1. F8FeMn3 (P2/m): DFT (PBEsol) mean bond length between the Fe site and its 6 nearest neighbours 2.063 angstrom